BiMn2VO7 (Cm) was studied in PBE, where its mean electron mass equals 0.98 electron masses.
monoclinic NaFeSn₂O₆ (C2/c) was studied in PBEsol (remark: not the ground state), where its mean electron mass equals 1.87 electron masses.
Within r2SCAN, monoclinic Ba₂LaNbO₆ (C2/m) ((001) plane strained biaxially by -1.2%) is found to have a mean electron mass of 0.82 electron masses.
Within r2SCAN, monoclinic InAl₅P₃As₃ (Cm) (remark: doubtful) is found to have a mean electron mass of 0.34 electron masses.
Within r2SCAN, tetragonal Ba₂ZrTiO₆ (P4/mmm) (remark: doubtful) is found to have a mean electron mass of 0.73 electron masses.
Within WC, Cu2GaAlO4 (P-3m1) (on the lattice of Cu2InAlO4) is found to have a mean electron mass of 0.46 electron masses.
Within r2SCAN+rVV10, monoclinic Cd₃Ga₂SnO₈ (Cm) ((001) plane strained biaxially by -1.2%) is found to have a mean electron mass of 0.21 electron masses.
monoclinic WMoSe₄ (C2/m) (uniaxially strained by -3% along [010]) was studied in optB88-vdW (remark: doubtful), where its mean electron mass equals 0.48 electron masses.
tetragonal Na₅FBr₄ (I4/mmm) was studied in PBE, where its mean electron mass equals 0.38 electron masses.
In the lab, SiC (alpha, wurtzite, P63mc) shows an electron mass of 0.6 m_e (300 K). 8H-SiC (P63mc) was studied in optB88-vdW, where its mean electron mass equals 0.39 electron masses.
Within PBEsol, monoclinic LiBO₂ is found to have a mean electron mass of 0.63 electron masses.
Within rVV10, monoclinic WMoO₆ (P2₁/m) ((001) plane strained biaxially by -2%) is found to have a mean electron mass of 0.44 electron masses.
Within PBE+D3(BJ), SnPtS4 (P-3m1) is found to have a mean electron mass of 0.41 electron masses.
Within PBEsol, Ge2Si (Imm2) (at 2 GPa) (remark: doubtful) is found to have a mean electron mass of 0.26 electron masses.
Within PBE, Rb3CsCl3I (Pm-3m) is found to have a mean electron mass of 0.41 electron masses.
As measured, PbS (Fm-3m) has an electron mass of 0.16 m_e (300 K, n-type, 1-17e17 cm-3, apparent Faraday mass assuming spherical energy surfaces, Faraday rotation). galena (PbS) (Fm-3m) was studied in optB88-vdW, where its mean electron mass equals 0.16 electron masses.
elpasolite Cs₂LiYCl₆ (Fm-3m) (uniaxially strained by +1% along [110]) was studied in PBEsol, where its mean electron mass equals 1.24 electron masses.
orthorhombic RbKTe₃ (Cmc2₁) was studied in r2SCAN (remark: doubtful), where its mean electron mass equals 0.48 electron masses.
trigonal LiAgCl₂ (P3m1) was studied in WC+SOC, where its mean electron mass equals 0.41 electron masses.
Within r2SCAN+D3(BJ), trigonal InAlN₂ (P3m1) ((0001) plane strained biaxially by +0.5%) is found to have a mean electron mass of 0.17 electron masses.
m-HfO₂ was studied in WC, where its mean electron mass equals 1.27 electron masses.
tetragonal Ba₂ZrSnO₆ (P4/mmm) ((001) plane strained biaxially by +1.2%) was studied in PBE, where its mean electron mass equals 0.30 electron masses.
Within WC, orthorhombic CsO (Immm) (uniaxially strained by +2% along [001]) is found to have a mean electron mass of 0.58 electron masses.
Within PBE, rhombohedral PbGeSi₄N₈ (R3m) is found to have a mean electron mass of 0.33 electron masses.
trigonal GaAl₄BN₆ (P3m1) was studied in PBEsol, where its mean electron mass equals 0.32 electron masses.
Within PBE, tetragonal WS₃ (P4/ncc) is found to have a mean electron mass of 0.64 electron masses.
Within r2SCAN, orthorhombic ZrGe₂O₆ (C222) is found to have a mean electron mass of 0.76 electron masses.
Within PBE, Li2CdZnP2 (R3m) (-1.5% uniaxial strain along [1-100]) is found to have a mean electron mass of 0.10 electron masses.
Within LDA, LiAlBr4 (Cmmm) is found to have a mean electron mass of 0.31 electron masses.
orthorhombic ScInN₂ (Amm2) was studied in PBEsol, where its mean electron mass equals 0.34 electron masses.
cubic K2SnCl6 (Fm-3m) was studied in r2SCAN, where its mean electron mass equals 0.48 electron masses.
Within r2SCAN, Sc2InAl2N5 (Immm) (+1.5% uniaxial strain along [100]) is found to have a mean electron mass of 0.70 electron masses.